{"compound": "amorphous InGaZnO4", "system": "O atom (neighbours Zn at 2.06 Å (which has 4 O), In at 2.08 Å (5 O), In at 2.16 Å (6 O), In at 2.41 Å (6 O)), defect-free, quenched sample 1, 1 eV broadening, energy scale calibrated to ZnO's measured peak", "method": "r2SCAN with a full core hole", "remark": "not checked against measurements; a learned potential made the glass", "O K-edge σ_abs at peak 1 of 2 [Mb]": 1.05, "maximum cross-section σ_max of O K-edge absorption peak 2 of 2 [Mb]": 0.77}